DFT results

Within PBEsol ΔSCF on HSE06 geometries, a Hf atom (bonded to 6 O at 2.05 to 2.25 Å; 2.2 Å from the defect's centre; 4.1 Å into the monoclinic HfO2 from the interface) at an O vacancy (charge +1; spin moment 1 μB; 5.9 Å into the monoclinic HfO2 from the interface) in a stack of amorphous SiO<sub>2</sub> with a monoclinic HfO<sub>2</sub>(001) overlayer (remark: atoms' shifts narrowly missed their lab check; one small model of the interface; the mean of any spin-split line; includes a move of the unpaired electrons, which photoemission may not show; the frozen core made Hf's shifts 21% too large in test molecules) is found to have a core-level Hf 4f binding-energy shift (relative to the same atom without the defect) of -0.16 eV.
An ordered monolayer of the carboxylic acid C13H23F3O2 (R-COOH → RCOO* + ½ H2, R = 12,12,12-trifluorododecyl) on bare Cu(100) surface was studied in optB88-vdW on rev-vdW-DF2 geometries (remark: not checked against measurements; a small difference, which magnifies errors), where its reaction energy per added molecule (on going from 3.16 to 3.94 per nm², negative if favourable) equals -2.7 eV and its reaction energy per added molecule (on going from 3.94 to 4.51 per nm², negative if favourable) equals -2.1 eV.